We ran DFT-r2SCAN on LaNi9Ge2 (I41/amd) and found that its L* value is 84, its CIELAB a* (+ red, − green) is -1, its CIELAB b* (+ yellow, − blue) is 5 and its metric chroma C*ab is 5.